Computed values

monoclinic HfO2 (P2_1/c), substitutional tungsten on the hafnium site adjacent to substitutional silicon on the hafnium site, μ_tot(q = -2) = 2 μB, μ_tot(q = -3) = 1 μB, q = -2 in a metastable atomic configuration; DFT (r2SCAN) (remark: the pair isn't bound at some charges; one charge would lose its carrier to a band; the host also self-traps holes; such values missed their lab check); spectral width of the emission at T = 0 K (h⁺ capture, initial q = -3) 0.46 eV